According to r²SCAN, DyIr2B2 (space group Fddd) has a cell volume per atom of 14.5 Å³/atom.